Ca$_{2}$CuFeO$_{3}$Se in #129 by DFT-r2SCAN (remark: has imaginary modes) -> phonon ω$_{min}$ (imaginary modes negative) -106 cm-1, phonon cutoff frequency 744 cm-1, maximum ω$_{LO}$(Γ) 743 cm-1
BaEuSiS4 in P21/m by r2SCAN+rVV10 (remark: has imaginary modes) -> phonon ω$_{min}$ (imaginary modes negative) -24 cm-1, phonon cutoff frequency 571 cm-1, maximum ω$_{LO}$(Γ) 571 cm-1
BaCuRuO$_{5}$ in #2 by DFT-r2SCAN (remark: has imaginary modes) -> phonon ω$_{min}$ (imaginary modes negative) -40 cm-1
Li4FeSnO6 in C2 by r2SCAN+U (remark: has imaginary modes) -> phonon ω$_{min}$ (imaginary modes negative) -183 cm-1, phonon cutoff frequency 675 cm-1, maximum ω$_{LO}$(Γ) 675 cm-1
Ba$_{3}$CaRuO$_{6}$ in #167 by DFT-r2SCAN (remark: has imaginary modes) -> phonon ω$_{min}$ (imaginary modes negative) -255 cm-1, phonon cutoff frequency 580 cm-1
Rb$_{2}$KHgF$_{6}$ in #2 by DFT-r2SCAN (remark: has imaginary modes) -> phonon ω$_{min}$ (imaginary modes negative) -16 cm-1
BiHfSnO$_{6}$ in #102 by DFT-r2SCAN (remark: has imaginary modes) -> phonon ω$_{min}$ (imaginary modes negative) -372 cm-1
Mg$_{14}$FeAlO$_{16}$ in #47 by r2SCAN+U (remark: has imaginary modes) -> phonon ω$_{min}$ (imaginary modes negative) -44 cm-1, phonon cutoff frequency 778 cm-1, maximum ω$_{LO}$(Γ) 767 cm-1
BaAg2Te2 in Pnma by r2SCAN+rVV10 (remark: has imaginary modes) -> phonon ω$_{min}$ (imaginary modes negative) -7 cm-1, phonon cutoff frequency 149 cm-1
Ag$_{2}$PtF$_{8}$ in #12 by DFT-r2SCAN (remark: has imaginary modes) -> phonon ω$_{min}$ (imaginary modes negative) -63 cm-1
Sr$_{4}$NiRe$_{2}$O$_{12}$ in #166 by r2SCAN+U (remark: has imaginary modes) -> phonon ω$_{min}$ (imaginary modes negative) -98 cm-1, phonon cutoff frequency 867 cm-1
SrIrF6 in Fm-3m by DFT-r2SCAN (remark: has imaginary modes) -> phonon ω$_{min}$ (imaginary modes negative) -29 cm-1, phonon cutoff frequency 664 cm-1
RbPu$_{2}$F$_{7}$ in #65 by DFT-r2SCAN (remark: has imaginary modes) -> phonon ω$_{min}$ (imaginary modes negative) -72 cm-1, phonon cutoff frequency 529 cm-1, maximum ω$_{LO}$(Γ) 505 cm-1
SrHfV$_{2}$O$_{8}$ in #12 by DFT-r2SCAN (remark: has imaginary modes) -> phonon ω$_{min}$ (imaginary modes negative) -34 cm-1, phonon cutoff frequency 1003 cm-1, maximum ω$_{LO}$(Γ) 995 cm-1
SbNS in P21/c by r2SCAN+rVV10 (remark: has imaginary modes) -> phonon ω$_{min}$ (imaginary modes negative) -19 cm-1, phonon cutoff frequency 2396 cm-1
Fe$_{3}$O$_{2}$F$_{2}$ in #51 by r2SCAN+U (remark: has imaginary modes) -> phonon ω$_{min}$ (imaginary modes negative) -394 cm-1, phonon cutoff frequency 648 cm-1, maximum ω$_{LO}$(Γ) 644 cm-1
Na$_{2}$Mn(SO$_{4}$)$_{2}$ in #15 by r2SCAN+U (remark: has imaginary modes) -> phonon ω$_{min}$ (imaginary modes negative) -19 cm-1, phonon cutoff frequency 1215 cm-1, maximum ω$_{LO}$(Γ) 1215 cm-1
SrCa(SO$_{4}$)$_{2}$ in #164 by DFT-r2SCAN (remark: has imaginary modes) -> phonon ω$_{min}$ (imaginary modes negative) -52 cm-1, phonon cutoff frequency 1226 cm-1, maximum ω$_{LO}$(Γ) 1226 cm-1
ThIr$_{2}$ in #227 by DFT-r2SCAN (remark: has imaginary modes) -> phonon ω$_{min}$ (imaginary modes negative) -32 cm-1, phonon cutoff frequency 206 cm-1
As$_{2}$TeSe$_{2}$ in #166 by r2SCAN+rVV10 (remark: has imaginary modes) -> phonon ω$_{min}$ (imaginary modes negative) -87 cm-1, phonon cutoff frequency 232 cm-1
Sr$_{3}$Ta$_{2}$O$_{8}$ in #166 by DFT-r2SCAN (remark: has imaginary modes) -> phonon ω$_{min}$ (imaginary modes negative) -101 cm-1, phonon cutoff frequency 916 cm-1, maximum ω$_{LO}$(Γ) 916 cm-1
MnTi$_{2}$S$_{6}$ in #164 by r2SCAN+rVV10 (remark: has imaginary modes) -> phonon ω$_{min}$ (imaginary modes negative) -16 cm-1
K2NiF4-type Sr$_{2}$HfO$_{4}$ by DFT-r2SCAN (remark: has imaginary modes) -> phonon ω$_{min}$ (imaginary modes negative) -116 cm-1, phonon cutoff frequency 867 cm-1, maximum ω$_{LO}$(Γ) 735 cm-1
Rb(H$_{2}$SeO$_{3}$)(HSeO$_{3}$) in #19 by DFT-r2SCAN (remark: has imaginary modes) -> phonon ω$_{min}$ (imaginary modes negative) -25 cm-1, phonon cutoff frequency 2994 cm-1, maximum ω$_{LO}$(Γ) 2994 cm-1
NaBe$_{2}$(BO$_{3}$)F$_{2}$ in #5 by DFT-r2SCAN (remark: has imaginary modes) -> phonon ω$_{min}$ (imaginary modes negative) -41 cm-1, phonon cutoff frequency 1435 cm-1, maximum ω$_{LO}$(Γ) 1426 cm-1
Ba(AsF$_{6}$)(BF$_{4}$) in #62 by DFT-r2SCAN (remark: has imaginary modes) -> phonon ω$_{min}$ (imaginary modes negative) -35 cm-1, phonon cutoff frequency 1137 cm-1, maximum ω$_{LO}$(Γ) 1137 cm-1
CaBi2F8 in C2/m by DFT-r2SCAN (remark: has imaginary modes) -> phonon ω$_{min}$ (imaginary modes negative) -121 cm-1, phonon cutoff frequency 477 cm-1, maximum ω$_{LO}$(Γ) 460 cm-1
Ag$_{2}$RhF$_{6}$ in #136 by DFT-r2SCAN (remark: has imaginary modes) -> phonon ω$_{min}$ (imaginary modes negative) -45 cm-1
Dion–Jacobson RbNdTa$_{2}$O$_{7}$ in #123 by DFT-r2SCAN (remark: has imaginary modes) -> phonon ω$_{min}$ (imaginary modes negative) -156 cm-1, phonon cutoff frequency 943 cm-1
Pb$_{7}$Cl$_{2}$F$_{12}$ in #174 by DFT-r2SCAN (remark: has imaginary modes) -> phonon ω$_{min}$ (imaginary modes negative) -41 cm-1, phonon cutoff frequency 361 cm-1
Ba(O$_{2}$)$_{5}$ in #123 by r2SCAN+rVV10 (remark: has imaginary modes) -> phonon ω$_{min}$ (imaginary modes negative) -71 cm-1
TeSe$_{2}$ in #166 by r2SCAN+rVV10 (remark: has imaginary modes) -> phonon ω$_{min}$ (imaginary modes negative) -33 cm-1